Computed values

Compound	Space group	Theory	Density of states N(E) averaged over approximately EF ± 0.4 eV [states/eV per atom]
Al2Cu2NiIrTi2	#115	GAM	0.579